## PbGe₉ in I4̄m2, (100) biaxial strain, ε = +0.5%
DFT (r2SCAN) results
density of states within about 0.2 eV of the Fermi level: 0.047 states/eV per atom
energy relative to the unstrained cell: 0.386 meV/atom
mean in-plane stress, positive in tension: 0.631 GPa

## AlZn₇ in Fm3̄m
r²SCAN+SOC results
energy of formation: 0.0 eV per atom

## orthorhombic NiGe in Pnma, +2.25% shear strain between [010] and [100]
OFR2 results
density of states within about 0.2 eV of the Fermi level: 0.320 states/eV per atom

## VZnGa in P63/mmc, at 1.5 GPa
PBEsol+SOC results
net moment: 0.3 μB per atom